DD-r2SCANH predicts that rhombohedral YOCl has a theoretical minimum direct band gap of 7.647 eV.

r2SCAN meta-GGA gives Fr2AsOF5 in I4mm (at 3 GPa) a theoretical minimum direct band gap of 4.090 eV.

r2SCAN+D3(BJ) predicts that AuGaBrI3 in P1 (remark: doubtful: this method may have relaxed the cell to another structure than the given one) has a theoretical minimum direct band gap of 2.482 eV.

HSE06 hybrid DFT predicts that Al6C3N2 in R-3m has a theoretical minimum direct band gap of 1.250 eV.

r2SCAN0 gives ordered Sn0.25Ge0.75Se0.75Te0.25 in Amm2 ((100) biaxial strain, ε = -1%) a theoretical minimum direct band gap of 1.094 eV and a median energy of optical transitions of 2.555 eV.

DFT-LDA gives MgCd2Te3 in Cc (under uniaxial strain of +1% in the [010] direction) a theoretical minimum direct band gap of 1.064 eV.

HSE06 hybrid DFT gives ordered Ga0.8Al0.2P0.4As0.6 in Imm2 ((010) biaxial strain, ε = +2.4%) a theoretical minimum direct band gap of 1.633 eV and a median energy of optical transitions of 5.014 eV.

DD-RSH-CAM gives C3H20N4O10 in Fmm2 (under 4 GPa) a theoretical minimum direct band gap of 10.24 eV.

DFT (PBEsol) gives AuAlSiSe4 in I-4 a theoretical minimum direct band gap of 1.486 eV.

DFT (PBEsol) gives Pb7Se3Te4 in R-3m (+1.6% uniaxial strain along [0001], other dimensions held) a theoretical minimum direct band gap of 0.491 eV.

DFT (PBEsol) predicts that C16H8F6O6S2 in P-1 (under 3 GPa) has a theoretical minimum direct band gap of 1.743 eV.

rSCAN predicts that Sr2GeS3 in C2/c has a theoretical minimum direct band gap of 2.778 eV.